Computed values

- (100) Cu2Sb-type MnAlGe surface [P4/nmm, tetragonal], 3.9 Å thick film: DFT-PBE mean distance to the nearest neighbour 2.555 Å, distance between the film's outermost nuclei 2.647 Å, shortest distance between two atoms 2.549 Å
- CdHgS2, (11-20) film, about 8 Å thick, with Se for the outermost S: DFT-PBEsol mean distance to the nearest neighbour 2.526 Å, height between the outermost atoms 6.977 Å, distance from a replaced site to the nearest atom of the rest of the film 2.557 Å
- monoclinic Hf<sub>2</sub>ZrS<sub>6</sub> [C2/m, monoclinic], nanosheet, layer count 2: PBE+D3(BJ) mean distance to the nearest neighbour 2.544 Å, height between the outermost atoms 8.692 Å, mean spacing of the layers 5.774 Å
- trigonal ScInSe<sub>3</sub> [P3m1, trigonal], nanosheet, layer count 2: PBE+D3(BJ) mean distance to the nearest neighbour 2.588 Å, height between the outermost atoms 16.36 Å, mean spacing of the layers 9.676 Å
- Ti, (10-10)-oriented film, thickness ~14 Å, Mo replacing the outermost Ti atoms: DFT-PBE mean distance to the nearest neighbour 2.589 Å, height between the outermost atoms 12.64 Å, distance from a replaced site to the nearest atom of the rest of the film 2.461 Å
- (100) orthorhombic ordered PtGe<sub>0.5</sub>Si<sub>0.5</sub> surface [Pmn2<sub>1</sub>, orthorhombic], 5.4 Å thick film: DFT-PBEsol mean distance to the nearest neighbour 2.411 Å, distance between the film's outermost nuclei 3.766 Å, shortest distance between two atoms 2.371 Å
- (001) cubic CrSi surface [P2<sub>1</sub>3, cubic], 4.6 Å thick film: DFT-PBE mean distance to the nearest neighbour 2.262 Å, distance between the film's outermost nuclei 2.750 Å, shortest distance between two atoms 2.174 Å
- (001) orthorhombic NbPSe surface [Immm, orthorhombic], 6.2 Å thick film: DFT-PBEsol mean distance to the nearest neighbour 2.486 Å, distance between the film's outermost nuclei 5.000 Å, shortest distance between two atoms 2.265 Å
- Al<sub>2</sub>Cu, (101)-oriented film, thickness ~10 Å, Ir replacing the outermost Cu atoms: DFT-PBE mean distance to the nearest neighbour 2.487 Å, height between the outermost atoms 8.579 Å, distance from a replaced site to the nearest atom of the rest of the film 2.479 Å
- (010) orthorhombic AuCuSn<sub>8</sub> surface [C222, orthorhombic], 18.3 Å thick film: DFT-PBE mean distance to the nearest neighbour 2.796 Å, distance between the film's outermost nuclei 14.52 Å, shortest distance between two atoms 2.727 Å
- MgScPtSi [P63mc], (10-10) surface, 3.7 Å film: DFT-PBEsol mean distance to the nearest neighbour 2.451 Å, distance between the film's outermost nuclei 2.879 Å, shortest distance between two atoms 2.320 Å
- (10-10) hexagonal CsCdBr<sub>3</sub> surface [P6<sub>3</sub>/mmc, hexagonal], 13.2 Å thick film: DFT-r2SCAN mean distance to the nearest neighbour 2.976 Å, distance between the film's outermost nuclei 11.19 Å, shortest distance between two atoms 2.762 Å
- (110) orthorhombic TiVGe<sub>4</sub> surface [F222, orthorhombic], 6.5 Å thick film: DFT-PBE mean distance to the nearest neighbour 2.529 Å, distance between the film's outermost nuclei 6.198 Å, shortest distance between two atoms 2.498 Å
- (10-10) trigonal Ti<sub>4</sub>Al<sub>2</sub>CN surface [P-3m1, trigonal], 5.2 Å thick film: DFT-PBEsol mean distance to the nearest neighbour 2.199 Å, distance between the film's outermost nuclei 5.814 Å, shortest distance between two atoms 1.997 Å
- monoclinic ordered FeS<sub>0.5</sub>Se<sub>0.5</sub> [P2<sub>1</sub>/m, monoclinic], nanosheet, layer count 3: rVV10 (remark: doubtful) mean distance to the nearest neighbour 2.208 Å, height between the outermost atoms 13.50 Å, mean spacing of the layers 5.319 Å
- (10-10) trigonal MoCrC<sub>2</sub> surface [P-3m1, trigonal], 9.7 Å thick film: DFT-PBEsol (remark: doubtful) mean distance to the nearest neighbour 2.023 Å, distance between the film's outermost nuclei 8.335 Å, shortest distance between two atoms 1.936 Å
- SrLa [P-6m2], (11-20) surface, 7.7 Å film: DFT-PBEsol mean distance to the nearest neighbour 3.552 Å, distance between the film's outermost nuclei 6.365 Å, shortest distance between two atoms 3.271 Å
- (11-20) trigonal ordered AlP<sub>0.5</sub>Sb<sub>0.5</sub> surface [P3m1, trigonal], 4.1 Å thick film: DFT-PBEsol mean distance to the nearest neighbour 2.385 Å, distance between the film's outermost nuclei 2.983 Å, shortest distance between two atoms 2.306 Å
- (100) perovskite MgGeO<sub>3</sub> surface [Pnma, orthorhombic], 10.3 Å thick film: DFT-PBEsol mean distance to the nearest neighbour 1.888 Å, distance between the film's outermost nuclei 9.784 Å, shortest distance between two atoms 1.796 Å
- (0001) hexagonal LiZn<sub>3</sub> surface [P6<sub>3</sub>/mmc, hexagonal], 6.6 Å thick film: DFT-PBE mean distance to the nearest neighbour 2.744 Å, distance between the film's outermost nuclei 4.804 Å, shortest distance between two atoms 2.713 Å
- TaNbN2 [P-6m2], (11-20) surface, 8.9 Å film: DFT-PBE mean distance to the nearest neighbour 2.158 Å, distance between the film's outermost nuclei 7.221 Å, shortest distance between two atoms 2.047 Å
- (11-20) rhombohedral ordered AlP<sub>0.75</sub>Sb<sub>0.25</sub> surface [R3m, rhombohedral], 6.0 Å thick film: DFT-PBEsol mean distance to the nearest neighbour 2.381 Å, distance between the film's outermost nuclei 4.979 Å, shortest distance between two atoms 2.321 Å
- alpha-SnO, nanosheet, 1-layer slab: r²SCAN+D3(BJ) mean distance to the nearest neighbour 2.222 Å, height between the outermost atoms 2.360 Å, lattice constant a 3.767 Å
- GaAl2As3, (010) film, about 12 Å thick ({110} on the underlying cubic axes), with P for the outermost As: DFT-PBE mean distance to the nearest neighbour 2.424 Å, height between the outermost atoms 10.32 Å, distance from a replaced site to the nearest atom of the rest of the film 2.374 Å